HSE06+D3(BJ) gives trigonal As5P3 (P3m1, no. 156) an atomic volume of 20.9 Å³ per atom. DFT-HSE06 gives MgIn2Se4 (I-42m) an atomic volume of 28.9 Å³ per atom.